DFT results

Task: estimate the Stillinger-Weber (force field) result for ordered Cd0.25Hg0.25Zn0.5Te [Pm] (+2.4% biaxial strain in the (001) plane).
Answer: energy relative to the unstrained structure 8.473 meV/atom and direction-averaged in-plane stress σ_ip (positive for tension) 1.793 GPa

Q: What does DFT-PBEsol give for PbBePSb [Cc]?
A: The bulk modulus B_0 is 57 GPa.

Task: estimate the PET-OMat-S (machine-learned potential) result for Ti4V2Ge5 (titanium vanadium germanide) [Ibam].
Answer: isotropic shear modulus μ (Hill approximation) 95.68 GPa, Young's modulus (Voigt–Reuss–Hill average) 233.2 GPa, isotropic Poisson ratio (VRH) 0.218, longitudinal wave speed c_L in a polycrystal 6.412 km s⁻¹, polycrystalline transverse sound velocity 3.849 km s⁻¹ and θ_D from the mean sound velocity 510.1 K

Q: What does MACE-MPA-0 (machine-learned potential) give for SrRuFeO6 (strontium ruthenium iron oxide) [P-31m] (remark: not the ground state)?
A: The polycrystalline transverse sound velocity is 2.159 km s⁻¹ and the θ_D from the mean sound velocity is 298.9 K.

Task: estimate the PET-OMat-S (machine-learned potential) result for Co3Cu3Sn2 intermetallic [Pmmm].
Answer: heat of formation 0.10 eV atom⁻¹

Q: What does GLLB-SC give for an ultrathin sheet of ordered SnSe0.75Te0.25 (+2.25% biaxial strain in its plane)?
A: The hole effective mass (harmonic mean over directions) is 0.315 m_e.

Task: estimate the DFT-HSE06 result for Sc4RhAg3 intermetallic [P4/mmm] (remark: without LO-TO splitting).
Answer: highest Γ-point phonon frequency 251 cm-1

Q: What does DFT-PBEsol give for V2Ni5Pd5 intermetallic [Pmmm] (on the lattice of Nb2Ni5Pd5)?
A: The density of electronic states g(E) within roughly 0.4 eV on either side of the Fermi level is 1.193 states/eV per atom and the max. atomic spin moment m_s is 0.004 Bohr magnetons.

Task: estimate the PET-OMat-S (machine-learned potential) result for TiCo2CuAl2 intermetallic [Amm2].
Answer: bulk modulus B_0 144 GPa

Task: estimate the DFT-HSE06 result for WSn2PtTe8 (tungsten tin platinum telluride) [P3m1].
Answer: density of electronic states g(E) within roughly 0.4 eV on either side of the Fermi level 0.410 states/eV per atom

Q: What does rVV10 give for C16H4I4As4 [P-1] (at 1.5 GPa)?
A: The volume per atom is 16.1 Å³ per atom.

Q: What does DFT-HSE06 give for ordered Cs0.5Na0.5Br [P4/nmm] (remark: doubtful)?
A: The hole effective mass (harmonic mean over directions) is 1.268 m_e.

Task: estimate the BEEF-vdW result for NiCu2Sn4 intermetallic [C2/m] (remark: doubtful: it includes the strain energy of another functional's geometry).
Answer: heat of formation -0.03 eV atom⁻¹

Q: What does TM give for ε-bismuth oxide?
A: The median optical excitation energy is 5.756 eV.

Task: estimate the SevenNet-l3i5 (machine-learned potential) result for LaAu2O4 (lanthanum gold oxide) [I4_1/a].
Answer: elastic modulus C44 31.24 GPa, isotropic Poisson ratio (VRH) 0.376, longitudinal wave speed c_L in a polycrystal 4.219 km s⁻¹, polycrystalline transverse sound velocity 1.880 km s⁻¹ and θ_D from the mean sound velocity 259.4 K

Q: What does GLLB-SC give for Na3Ba3P2Bi [P-62m] (at 3 GPa)?
A: The hole effective mass (harmonic mean over directions) is 0.426 m_e.